According to r2SCAN+rVV10, the etch step (*O)SiF3 + H2O(g) → *OH + SiF3(OH)(g) (H2O breaking the last Si-O back bond; once the site has reacted with 2 HF) on amorphous SiO2 (4.1 OH/nm²) (at a site where one Si atom starts bonded to F at 1.57, F at 1.57, F at 1.57, O at 1.59 Å, 1.45 nm² cell) (remark: one patch of a glass that a learned potential made; one site of one small amorphous model; the surface is metastable, as it has a lower form) has a QTAIM charge of the reacting Si atom in the transition state of 3.37 e and a QTAIM charge of the reacting H atom in the transition state of 0.65 e.